First-principles data

At the RPBE on r2SCAN geometries level, Mo_Zr in ZrSi2 in Cmcm, orthorhombic (remark: not checked against measurements) shows a dissolution energy of Mo with elemental bulk Mo and Zr as reference states of 2.13 eV.